Formula  Symmetry  Case  Method  Remark  Result  lab value
VMgLiO$_{4}$  Cmcm, orthorhombic  -  r2SCAN+rVV10  -  bulk modulus B$_{0}$ 108 GPa  -
γ-nickel orthosilicate  -  -  r2SCAN+U  -  calculated density 5.32 g cm⁻³; energy relative to the most stable decomposition products -7 meV atom⁻¹  density = 5.35 g/cm³ (spinel, 298 K, X-ray)
AlMg$_{2}$CaSrLiN$_{4}$  C2/m, monoclinic  -  DFT-r2SCAN  -  formation energy -1.00 eV per atom  -
GaZn$_{3}$Mg$_{8}$Se$_{12}$  Cm, monoclinic  -  HSEsol  -  theoretical band-gap energy (incl. SOC) 1.04 eV; energy relative to the most stable decomposition products 72 meV atom⁻¹  -
Zn$_{2}$LiPCl$_{2}$  I$\bar{4}$m2, tetragonal  -  DFT-HSE06  -  theoretical min. direct gap 3.24 eV; calculated density 3.05 g cm⁻³; energy relative to the most stable decomposition products 20 meV atom⁻¹  -
Nb$_{6}$NaGe$_{6}$Sb$_{6}$  P4/nmm, tetragonal  -  DFT-r2SCAN  -  formation energy -0.35 eV per atom  -
BeW$_{4}$B$_{4}$  C2/m, monoclinic  H$_{\mathrm{i}}$  DFT-r2SCAN  -  change in total magnetic moment of the cell on adding one H atom 0.00 Bohr magnetons  -
Mo$_{3}$Y$_{2}$Sr$_{3}$O$_{6}$N$_{6}$  Ia$\bar{3}$, cubic  -  DFT-HSE06  -  theoretical energy band gap 3.52 eV  -
H$_{3}$P$_{5}$O$_{9}$  P$\bar{1}$, triclinic  no spin  DFT-r2SCAN  -  formation energy -1.63 eV per atom  -
IrLaRb$_{3}$O$_{6}$  R$\bar{3}$c, rhombohedral  -  DFT-PBEsol  -  modulus of rigidity 25 GPa; elastic modulus 63 GPa  -
(210)-oriented CoHfGe surface  Pnma, orthorhombic  -  DFT-r2SCAN  -  surface energy per unit area 1.96 J/m2  -
(310)-oriented Cd$_{2}$HgSeS$_{2}$ surface  Cmc2$_{1}$, orthorhombic  -  r2SCAN+rVV10  -  surface energy per unit area 0.42 J/m2  -
Ga$_{6}$MoSc  Cmmm, orthorhombic  -  DFT-r2SCAN  -  total magnetic moment per atom 0.00 Bohr magnetons per atom  -
Zr$_{5}$Ge$_{4}$  P6$_{3}$/mcm, hexagonal  O$_{\mathrm{i}}$  DFT-r2SCAN  -  binding energy E$_{b}$ of one inserted O atom 2.32 eV; relaxation volume Ω$_{rel}$ of an interstitial oxygen atom 10.7 Å3  -
(011)-oriented Zn$_{7}$GeS$_{8}$H$_{8}$Cl$_{8}$ surface  P1, triclinic  -  DFT-r2SCAN  -  surface energy per unit area 0.18 J/m2  -
WTiSbAs$_{3}$  C2/m, monoclinic  -  DFT-r2SCAN  -  atomic volume 18.7 A^3/atom  -
Pt$_{4}$ThK  P6/mmm, hexagonal  -  DFT-r2SCAN  -  area fraction of {100} facets in the Wulff shape 0.0 %  -
WO$_{3}$ (tungsten trioxide)  Cc, monoclinic  -  DFT-r2SCAN  -  modulus of rigidity 41 GPa; elastic modulus 109 GPa  -
HoAsO$_{4}$ (holmium arsenate)  I4$_{1}$/a, tetragonal  -  r2SCAN+rVV10  -  effective mass of electrons 0.47 m₀  -
BaPo  Fm-3m  -  DFT-HSE06  -  theoretical min. direct gap 2.54 eV; theoretical band-gap energy (incl. SOC) 1.26 eV  -
SnTaWO7  P21/m  (001) surface  DFT-r2SCAN  perhaps lowered by a distortion  surface energy per unit area 0.13 J/m2  -
Cu$_{5}$NiCa$_{6}$As$_{6}$  P$\bar{6}$2m, hexagonal  -  DFT-HSE06  -  calculated density 4.92 g cm⁻³; energy relative to the most stable decomposition products 12 meV atom⁻¹  -
V$_{5}$TiC$_{6}$  C2/m, monoclinic  -  DFT-r2SCAN  -  bulk modulus B$_{0}$ 311 GPa  -
ordered Bi$_{2}$Te$_{0.5}$Se$_{2}$S$_{0.5}$  R$\bar{3}$m, rhombohedral  -  HSE06 with spin-orbit coupling  -  HSE06 direct–fundamental gap difference including SOC 0.00 eV; spin–orbit lowering of the HSE06 gap E$_{g}$ 0.64 eV  -